Simulation summary

When TaNi4Rh (space group F-43m) is calculated with r²SCAN, the magnetic polarization J is 0.27 T and the spin polarization at EF is -23 %.
We ran r2SCAN+U on AcAlPuO6 (space group P312) and found that its magnetic polarization J is 0.18 T.
When Fe2Ni5Zn (space group I4/mmm) is calculated with r²SCAN, the magnetic polarization J is 1.09 T and the spin polarization at EF is -43 %.
When Ca2ZnRhO5 (space group Cmc21) is calculated with r²SCAN, the magnetic polarization J is 0.11 T and the spin polarization at EF is -100 %.
When Zr4In5Al2 (space group P2/m) is calculated with r²SCAN, the magnetic polarization J is 0.012 T and the spin polarization at EF is 11 %.
We ran r2SCAN+rVV10 on Rb3PaPu3S8 (space group R-3m) and found that its magnetic polarization J is 0.41 T.
When YAmN2 (space group R-3m) is calculated with r²SCAN, the magnetic polarization J is 1.16 T and the spin polarization at EF is 98 %.
We ran r²SCAN on BaCeSn2S6 (space group Pmc21) and found that its magnetic polarization J is 0.044 T and its spin polarization at EF is 76 %.